Calculated properties

| crystal | space group | case | theory | remark | result |
|---|---|---|---|---|---|
| orthorhombic NaCd | Pmmn | +1.2% [100] uniaxial strain | PBEsol | - | density of states within about 0.2 eV of the Fermi level 0.394 states/eV per atom; energy relative to the unstrained cell 0.308 meV/atom; uniaxial stress, positive in tension 0.531 GPa |
| orthorhombic TiMoSe$_{4}$ | Imma | - | PBE | without LO-TO splitting | highest zone-center phonon frequency 278 cm⁻¹ |
| CsRbSn2Br6 | P4/mmm | - | LAK | - | formation energy -1.45 eV per atom |
| rhombohedral GaB$_{3}$P$_{2}$Sb$_{2}$ | R3m | - | PBE | doubtful | mean electron effective mass 0.35 electron masses |